Calculations on gaseous TiCl3(OAc)⁺ (doublet, cation of: (acetato)trichlorotitanium) with ωB97X-D3(BJ) yield a maximum Cl–Ti–O valence angle of 137 deg and a θ(O–Ti–O) of 67 deg.